Computed values

formula  system  functional  remark  result
gas-phase reaction Ga(hfac)3 + H2O → Ga(OH)(hfac)2 + Hhfac  hfac: hexafluoroacetylacetonato  r2SCAN-D4//PBE0-D3(BJ)  not checked against measurements; the saddle lies below the separated products; the barrier from the reactants' complex may be much higher  activation enthalpy at 298 K (one step, from separated reactants) 66.1 kJ/mol
gas-phase reaction IrHBr2 → IrBr + HBr  -  r2SCAN-D4//PBE0-D3(BJ)  not checked against measurements; the saddle lies below the separated products  activation enthalpy at 298 K (one step) 173.5 kJ/mol